{"compound": "Na/Nb co-doped BaTiO3 perovskite (2 Na replacing Ba and 2 Nb replacing Ti per 8 f.u.)", "system": "one SQS supercell, lattice and ions fully relaxed", "method": "PBEsol", "remark": "not checked against measurements", "relative energy ΔE referenced to 0.75 perovskite BaTiO3 and 0.25 perovskite NaNbO3 [meV per formula unit]": 55.7}